Relaxed structures from a DFT study of CH3C(CH3)NCH adsorbed on Al-terminated NiAl(100)

They can include metastable forms and reference structures, such as a clean host or a free molecule. Learned potentials proposed many of the starting structures, and made any amorphous part.

A slab (Al48C4H7NNi36), relaxed in rev-vdW-DF2 with the first 48 atoms held:
96
Lattice="10.3862 0 0 -3.9947 9.5872 0 0 0 27.5" pbc="T T F"
Al 1.997 0.4 6
Al 5.992 1.198 6
Al -0.399 1.997 6
Al 3.595 2.796 6
Al 7.59 3.595 6
Al 1.198 4.394 6
Al 5.193 5.193 6
Al -1.198 5.992 6
Al 2.796 6.791 6
Al 6.791 7.59 6
Al 0.399 8.389 6
Al 4.394 9.188 6
Ni 0 0 7.44
Ni 3.995 0.799 7.44
Ni 7.989 1.598 7.44
Ni 1.598 2.397 7.44
Ni 5.593 3.196 7.44
Ni -0.799 3.995 7.44
Ni 3.196 4.794 7.44
Ni 7.19 5.593 7.44
Ni 0.799 6.392 7.44
Ni 4.794 7.19 7.44
Ni -1.598 7.989 7.44
Ni 2.397 8.788 7.44
Al 1.997 0.4 8.881
Al 5.992 1.198 8.881
Al -0.399 1.997 8.881
Al 3.595 2.796 8.881
Al 7.59 3.595 8.881
Al 1.198 4.394 8.881
Al 5.193 5.193 8.881
Al -1.198 5.992 8.881
Al 2.796 6.791 8.881
Al 6.791 7.59 8.881
Al 0.399 8.389 8.881
Al 4.394 9.188 8.881
Ni 0 0 10.321
Ni 3.995 0.799 10.321
Ni 7.989 1.598 10.321
Ni 1.598 2.397 10.321
Ni 5.593 3.196 10.321
Ni -0.799 3.995 10.321
Ni 3.196 4.794 10.321
Ni 7.19 5.593 10.321
Ni 0.799 6.392 10.321
Ni 4.794 7.19 10.321
Ni -1.598 7.989 10.321
Ni 2.397 8.788 10.321
Al 1.999 0.366 11.784
Al 6.024 1.208 11.776
Al -0.401 1.989 11.773
Al 3.619 2.778 11.765
Al 7.558 3.599 11.769
Al 1.207 4.381 11.762
Al 5.188 5.207 11.774
Al -1.214 6.026 11.755
Al 2.782 6.77 11.767
Al 6.786 7.616 11.793
Al 0.393 8.348 11.771
Al 4.405 9.233 11.783
Ni -0.843 4.027 13.043
Ni 4.044 0.717 13.18
Ni 1.629 2.377 13.188
Ni 4.734 7.252 13.21
Ni 2.399 8.77 13.188
Ni 0.004 0.083 13.33
Ni 5.591 3.205 13.259
Ni 3.192 4.739 13.262
Ni 7.208 5.612 13.287
Ni 0.759 6.291 13.29
Ni 8.043 1.744 13.401
Ni -1.593 7.937 13.375
Al 2.052 0.42 14.626
Al 5.988 1.161 14.6
Al 3.633 2.714 14.626
Al 5.153 5.24 14.573
Al 2.78 6.792 14.602
Al 6.728 7.622 14.593
Al 0.445 8.339 14.623
Al 4.366 9.237 14.617
Al -0.324 2.154 14.693
Al 1.29 4.342 14.673
Al -1.167 5.893 14.696
Al 7.481 3.659 14.788
C 0.029 3.744 16.099
N -1.096 4.621 16.169
C 8.055 4.138 16.767
H 7.262 6.181 16.859
H 0.322 3.32 17.074
H 8.669 2.075 17.243
C 7.293 5.257 17.459
C 8.178 2.945 17.702
H 6.254 4.964 17.674
H 7.172 2.63 18.016
H 7.79 5.508 18.416
H 8.746 3.216 18.613

A slab (Al48C4H7NNi36), relaxed in rev-vdW-DF2 with the first 48 atoms held:
96
Lattice="10.3862 0 0 -3.9947 9.5872 0 0 0 27.5" pbc="T T F"
Al 1.997 0.4 6
Al 5.992 1.198 6
Al -0.399 1.997 6
Al 3.595 2.796 6
Al 7.59 3.595 6
Al 1.198 4.394 6
Al 5.193 5.193 6
Al -1.198 5.992 6
Al 2.796 6.791 6
Al 6.791 7.59 6
Al 0.399 8.389 6
Al 4.394 9.188 6
Ni 0 0 7.44
Ni 3.995 0.799 7.44
Ni 7.989 1.598 7.44
Ni 1.598 2.397 7.44
Ni 5.593 3.196 7.44
Ni -0.799 3.995 7.44
Ni 3.196 4.794 7.44
Ni 7.19 5.593 7.44
Ni 0.799 6.392 7.44
Ni 4.794 7.19 7.44
Ni -1.598 7.989 7.44
Ni 2.397 8.788 7.44
Al 1.997 0.4 8.881
Al 5.992 1.198 8.881
Al -0.399 1.997 8.881
Al 3.595 2.796 8.881
Al 7.59 3.595 8.881
Al 1.198 4.394 8.881
Al 5.193 5.193 8.881
Al -1.198 5.992 8.881
Al 2.796 6.791 8.881
Al 6.791 7.59 8.881
Al 0.399 8.389 8.881
Al 4.394 9.188 8.881
Ni 0 0 10.321
Ni 3.995 0.799 10.321
Ni 7.989 1.598 10.321
Ni 1.598 2.397 10.321
Ni 5.593 3.196 10.321
Ni -0.799 3.995 10.321
Ni 3.196 4.794 10.321
Ni 7.19 5.593 10.321
Ni 0.799 6.392 10.321
Ni 4.794 7.19 10.321
Ni -1.598 7.989 10.321
Ni 2.397 8.788 10.321
Al 5.975 1.18 11.748
Al 5.21 5.165 11.741
Al 1.968 0.382 11.784
Al -0.405 1.982 11.769
Al 3.575 2.824 11.759
Al 7.597 3.609 11.779
Al 1.204 4.431 11.789
Al -1.158 6.01 11.811
Al 2.79 6.792 11.769
Al 6.842 7.589 11.766
Al 0.365 8.37 11.805
Al 4.388 9.193 11.756
Ni 4.85 7.163 13.06
Ni 3.915 0.829 13.187
Ni 1.587 2.424 13.201
Ni 5.585 3.126 13.165
Ni -0.789 3.956 13.215
Ni 2.383 8.79 13.196
Ni 7.945 1.593 13.255
Ni 3.201 4.867 13.324
Ni 7.268 5.636 13.335
Ni 6.333 9.532 13.287
Ni 0.962 6.46 13.432
Ni -1.644 7.993 13.434
Al 5.251 5.099 14.501
Al 1.941 0.456 14.637
Al 5.918 1.196 14.619
Al -0.4 1.988 14.617
Al 3.586 2.81 14.606
Al 7.584 3.573 14.629
Al 1.204 4.374 14.641
Al -1.095 5.955 14.619
Al 4.322 9.249 14.619
Al 3.032 6.895 14.742
Al 6.649 7.57 14.695
Al 0.417 8.482 14.656
C 4.193 7.928 16.151
N 5.557 7.502 16.416
H -2.332 7.128 17.013
H 3.663 8.232 17.066
C 5.973 7.183 17.613
C 7.409 6.864 17.865
H 7.537 5.786 18.073
H 4.112 6.558 18.486
C 5.029 7.099 18.771
H -2.613 7.409 18.751
H 4.716 8.104 19.105
H 5.501 6.591 19.621

A slab (Al48C4H7NNi36), relaxed in rev-vdW-DF2 with the first 48 atoms held:
96
Lattice="10.3862 0 0 -3.9947 9.5872 0 0 0 27.5" pbc="T T F"
Al 1.997 0.4 6
Al 5.992 1.198 6
Al -0.399 1.997 6
Al 3.595 2.796 6
Al 7.59 3.595 6
Al 1.198 4.394 6
Al 5.193 5.193 6
Al -1.198 5.992 6
Al 2.796 6.791 6
Al 6.791 7.59 6
Al 0.399 8.389 6
Al 4.394 9.188 6
Ni 0 0 7.44
Ni 3.995 0.799 7.44
Ni 7.989 1.598 7.44
Ni 1.598 2.397 7.44
Ni 5.593 3.196 7.44
Ni -0.799 3.995 7.44
Ni 3.196 4.794 7.44
Ni 7.19 5.593 7.44
Ni 0.799 6.392 7.44
Ni 4.794 7.19 7.44
Ni -1.598 7.989 7.44
Ni 2.397 8.788 7.44
Al 1.997 0.4 8.881
Al 5.992 1.198 8.881
Al -0.399 1.997 8.881
Al 3.595 2.796 8.881
Al 7.59 3.595 8.881
Al 1.198 4.394 8.881
Al 5.193 5.193 8.881
Al -1.198 5.992 8.881
Al 2.796 6.791 8.881
Al 6.791 7.59 8.881
Al 0.399 8.389 8.881
Al 4.394 9.188 8.881
Ni 0 0 10.321
Ni 3.995 0.799 10.321
Ni 7.989 1.598 10.321
Ni 1.598 2.397 10.321
Ni 5.593 3.196 10.321
Ni -0.799 3.995 10.321
Ni 3.196 4.794 10.321
Ni 7.19 5.593 10.321
Ni 0.799 6.392 10.321
Ni 4.794 7.19 10.321
Ni -1.598 7.989 10.321
Ni 2.397 8.788 10.321
Al 1.231 4.389 11.74
Al 5.204 5.215 11.748
Al 1.996 0.355 11.811
Al 6.004 1.21 11.769
Al -0.379 1.951 11.766
Al 3.586 2.785 11.778
Al 7.583 3.599 11.756
Al -1.202 5.998 11.768
Al 2.763 6.799 11.758
Al 6.795 7.629 11.805
Al 0.368 8.37 11.789
Al 4.399 9.222 11.784
Ni -0.752 3.954 13.059
Ni 4.035 0.805 13.215
Ni 3.258 4.827 13.165
Ni 7.184 5.604 13.196
Ni 4.736 7.252 13.187
Ni 2.368 8.789 13.202
Ni 8.018 1.674 13.287
Ni 1.588 2.309 13.335
Ni 5.581 3.239 13.255
Ni 0.734 6.359 13.323
Ni 10.366 0.042 13.435
Ni -1.599 7.813 13.433
Al 1.307 4.378 14.5
Al 2.072 0.319 14.619
Al 6.001 1.202 14.618
Al 3.614 2.811 14.629
Al 7.506 3.639 14.62
Al 5.168 5.263 14.619
Al 2.78 6.794 14.606
Al 0.42 8.392 14.641
Al 4.321 9.218 14.637
Al -0.435 2.137 14.695
Al -1.203 5.734 14.742
Al 6.711 7.539 14.656
C -1.711 4.267 16.151
N -0.794 3.171 16.416
H 0.522 1.017 17.003
H 8.193 4.641 17.065
C -0.345 2.905 17.614
C 0.5 1.701 17.865
H 1.539 1.996 18.098
H -0.478 4.858 18.501
H 0.121 1.141 18.736
C -0.638 3.802 18.776
H 8.695 3.712 19.094
H -0.002 3.549 19.633

A slab (Al48C4H7NNi36), relaxed in rev-vdW-DF2 with the first 48 atoms held:
96
Lattice="10.3862 0 0 -3.9947 9.5872 0 0 0 27.5" pbc="T T F"
Al 1.997 0.4 6
Al 5.992 1.198 6
Al -0.399 1.997 6
Al 3.595 2.796 6
Al 7.59 3.595 6
Al 1.198 4.394 6
Al 5.193 5.193 6
Al -1.198 5.992 6
Al 2.796 6.791 6
Al 6.791 7.59 6
Al 0.399 8.389 6
Al 4.394 9.188 6
Ni 0 0 7.44
Ni 3.995 0.799 7.44
Ni 7.989 1.598 7.44
Ni 1.598 2.397 7.44
Ni 5.593 3.196 7.44
Ni -0.799 3.995 7.44
Ni 3.196 4.794 7.44
Ni 7.19 5.593 7.44
Ni 0.799 6.392 7.44
Ni 4.794 7.19 7.44
Ni -1.598 7.989 7.44
Ni 2.397 8.788 7.44
Al 1.997 0.4 8.881
Al 5.992 1.198 8.881
Al -0.399 1.997 8.881
Al 3.595 2.796 8.881
Al 7.59 3.595 8.881
Al 1.198 4.394 8.881
Al 5.193 5.193 8.881
Al -1.198 5.992 8.881
Al 2.796 6.791 8.881
Al 6.791 7.59 8.881
Al 0.399 8.389 8.881
Al 4.394 9.188 8.881
Ni 0 0 10.321
Ni 3.995 0.799 10.321
Ni 7.989 1.598 10.321
Ni 1.598 2.397 10.321
Ni 5.593 3.196 10.321
Ni -0.799 3.995 10.321
Ni 3.196 4.794 10.321
Ni 7.19 5.593 10.321
Ni 0.799 6.392 10.321
Ni 4.794 7.19 10.321
Ni -1.598 7.989 10.321
Ni 2.397 8.788 10.321
Al 1.993 0.406 11.776
Al 6.011 1.211 11.765
Al -0.388 1.983 11.762
Al 3.6 2.791 11.778
Al 7.585 3.604 11.768
Al 1.216 4.391 11.771
Al 5.166 5.196 11.78
Al -1.2 6.002 11.758
Al 2.782 6.771 11.774
Al 6.782 7.604 11.778
Al 0.399 8.351 11.762
Al 4.401 9.213 11.772
Ni -0.768 3.99 13.124
Ni 4.053 0.741 13.194
Ni 7.151 5.582 13.243
Ni 4.765 7.243 13.206
Ni -1.607 7.994 13.221
Ni 2.39 8.773 13.181
Ni -0.007 0.028 13.344
Ni 8.037 1.679 13.283
Ni 1.559 2.42 13.303
Ni 5.61 3.213 13.288
Ni 3.159 4.774 13.296
Ni 0.79 6.289 13.355
Al 2.051 0.392 14.581
Al 6.012 1.159 14.591
Al 3.633 2.738 14.569
Al 5.139 5.24 14.624
Al -1.258 5.971 14.568
Al 2.812 6.823 14.619
Al 6.775 7.581 14.619
Al 0.404 8.352 14.601
Al 4.349 9.217 14.618
Al -0.414 2.036 14.685
Al 7.529 3.617 14.691
Al 1.245 4.359 14.8
N -0.581 3.175 16.3
C 8.634 3.816 16.331
C 0.653 3.791 16.792
H 1.606 1.819 16.899
H -1.878 4.576 17.119
H -0.094 5.816 17.249
C 1.545 2.76 17.47
H 2.572 3.139 17.599
C 0.464 4.986 17.713
H 1.452 5.378 17.995
H 1.143 2.51 18.47
H -0.063 4.699 18.643
